At the HSE12s level, a neutral Mg-on-Pt antisite (next to 5 Mg and 4 Zr) in Mg3ZrPt2 in Pmc21 (24-atom cell) shows a near-Fermi-level density of states (DOS, window half-width ≈ 0.4 eV) of 0.438 states/eV per atom.
At the HSE03 level, Ga6N3P2As in Pm shows a near-Fermi-level density of states (DOS, window half-width ≈ 0.4 eV) of 0.019 states/eV per atom.
According to r2SCAN+SOC, a neutral Hf-on-Ta antisite (next to 4 Hf, 4 Si and 7 Ta) in HfTa3Si2 in Fmm2 (36-atom cell) has a near-Fermi-level density of states (DOS, window half-width ≈ 0.4 eV) of 0.507 states/eV per atom.
According to r2SCAN, a neutral Ti antisite on the Ir site in TiIrCuAl6 in P4mm (36-atom supercell) has a near-Fermi-level density of states (DOS, window half-width ≈ 0.4 eV) of 0.436 states/eV per atom.
At the r2SCAN level, the neutral Ti vacancy (next to 2 Ga, 8 Ti and 2 Zn) in Ti6ZnGa in P4/mmm (32-atom supercell) shows a near-Fermi-level density of states (DOS, window half-width ≈ 0.4 eV) of 1.133 states/eV per atom.
According to HSEsol, K incorporated on the Sr sublattice (13-fold site) in BaSr3Zn2 in P4mm (site fraction 1/12) has a near-Fermi-level density of states (DOS, window half-width ≈ 0.4 eV) of 0.790 states/eV per atom.
According to SG4, the neutral Ge vacancy in Mg2GaGe in P21/m (32-atom supercell) has a near-Fermi-level density of states (DOS, window half-width ≈ 0.4 eV) of 0.276 states/eV per atom.
At the optB88-vdW level, neutral H at an interstitial site in RhPt2 in I4/mmm (27-atom supercell) shows a near-Fermi-level density of states (DOS, window half-width ≈ 0.4 eV) of 1.539 states/eV per atom.
According to r2SCAN+SOC, Ca incorporated on the Sr sublattice (12-fold site) in Sr9In3O2 in P-3m1 (site fraction 1/18) has a near-Fermi-level density of states (DOS, window half-width ≈ 0.4 eV) of 0.716 states/eV per atom.
At the optB88-vdW level, V3P in I-4 shows a near-Fermi-level density of states (DOS, window half-width ≈ 0.4 eV) of 0.902 states/eV per atom.
At the r2SCAN level, the neutral S vacancy (4-fold site) in Sc2HfS4 in Cmmm (28-atom supercell) shows a near-Fermi-level density of states (DOS, window half-width ≈ 0.4 eV) of 0.422 states/eV per atom.
According to r2SCAN+SOC, delta-AuSn in P63/mmc has a near-Fermi-level density of states (DOS, window half-width ≈ 0.4 eV) of 0.331 states/eV per atom.
According to MS-B86bl, Nb2V3Fe in R-3m has a near-Fermi-level density of states (DOS, window half-width ≈ 0.4 eV) of 0.999 states/eV per atom.
At the rMS-RPBEl level, Ag2CdAlTe4 in C2 shows a near-Fermi-level density of states (DOS, window half-width ≈ 0.4 eV) of 0.519 states/eV per atom.
According to r2SCAN, Sc2CuGa2 in C2/m has a near-Fermi-level density of states (DOS, window half-width ≈ 0.4 eV) of 0.587 states/eV per atom.
At the r2SCAN+D3(BJ) level, Zr incorporated on the Mg sublattice in AlB2-type magnesium diboride in P6/mmm (x_Zr = 6.25%) shows a near-Fermi-level density of states (DOS, window half-width ≈ 0.4 eV) of 0.196 states/eV per atom.
At the PBEsol level, neutral H at an interstitial site in SiSn in Fmmm (32-atom supercell) shows a near-Fermi-level density of states (DOS, window half-width ≈ 0.4 eV) of 0.187 states/eV per atom.
According to HSE06, Pb incorporated on the Al sublattice in La3Al2O7 in I4/mmm (site fraction 1/8) has a near-Fermi-level density of states (DOS, window half-width ≈ 0.4 eV) of 0.058 states/eV per atom.
At the MGGAC level, Cr substituting for Mn in HfMnPd6 in P63/mmc (16.7% Cr) shows a near-Fermi-level density of states (DOS, window half-width ≈ 0.4 eV) of 0.607 states/eV per atom, a spin polarisation in the vicinity of the Fermi level of 3.57 %, a net magnetic moment of the simulation cell (spin only) of 23.25 μ_B and a largest single-site spin moment (m_max) of 4.184 μ_B.
At the r2SCAN level, the neutral Si vacancy (site 2 of 3) in La2Rh3GaSi4 in P-4m2 (30-atom supercell) shows a near-Fermi-level density of states (DOS, window half-width ≈ 0.4 eV) of 0.531 states/eV per atom.
At the r2SCAN level, V5Mo4 in I4/mmm shows a near-Fermi-level density of states (DOS, window half-width ≈ 0.4 eV) of 0.949 states/eV per atom.
According to r2SCAN+D3(BJ)+SOC, Hf incorporated on the Y sublattice in YCu2Al3 in P6/mmm (site fraction 1/6) has a near-Fermi-level density of states (DOS, window half-width ≈ 0.4 eV) of 0.267 states/eV per atom.
At the HSE06 level, the neutral Ni vacancy in HfPtNi4 in F-43m (24-atom supercell) shows a near-Fermi-level density of states (DOS, window half-width ≈ 0.4 eV) of 0.576 states/eV per atom.
According to LDA, a neutral Y vacancy (next to 3 Ge, 2 Se and 1 Te) in Y6Ge3Se2Te in C2/m (36-atom cell) has a near-Fermi-level density of states (DOS, window half-width ≈ 0.4 eV) of 0.376 states/eV per atom.
According to WC, neutral O at an interstitial site in Pd2Cu3 in C2/m (30-atom supercell) has a near-Fermi-level density of states (DOS, window half-width ≈ 0.4 eV) of 0.462 states/eV per atom.
According to TM, Au3In in Fmmm has a near-Fermi-level density of states (DOS, window half-width ≈ 0.4 eV) of 0.306 states/eV per atom.
At the r2SCAN+rVV10 level, SrV3O8 in C2/m shows a near-Fermi-level density of states (DOS, window half-width ≈ 0.4 eV) of 0.139 states/eV per atom, a spin polarisation in the vicinity of the Fermi level of 97.82 % and a largest single-site spin moment (m_max) of 0.789 μ_B.
According to r2SCAN, a neutral vanadium antisite on the Se site (site 2 of 3) in Mo3VS5Se3 in Pm (24-atom supercell) (remark: doubtful) has a near-Fermi-level density of states (DOS, window half-width ≈ 0.4 eV) of 0.172 states/eV per atom, a spin polarisation in the vicinity of the Fermi level of -5.92 %, a net magnetic moment of the simulation cell (spin only) of 0.924 μ_B and a largest single-site spin moment (m_max) of 1.781 μ_B.
At the HISS level, W incorporated on the Nb sublattice in Zr3Nb2MoN6 in P-6m2 (site fraction 1/8) shows a near-Fermi-level density of states (DOS, window half-width ≈ 0.4 eV) of 0.297 states/eV per atom.
According to r2SCAN, Cu3PSe4 (copper selenophosphate) in P-43m has a near-Fermi-level density of states (DOS, window half-width ≈ 0.4 eV) of 0.347 states/eV per atom.
At the HSE12s level, neutral H at an interstitial site in IrRh4Al5 in P4/mmm (40-atom supercell) shows a near-Fermi-level density of states (DOS, window half-width ≈ 0.4 eV) of 0.254 states/eV per atom.
According to HSE06, As incorporated on the P sublattice in BaPdCu5P2 in P4/mmm (site fraction 1/8) has a near-Fermi-level density of states (DOS, window half-width ≈ 0.4 eV) of 0.179 states/eV per atom.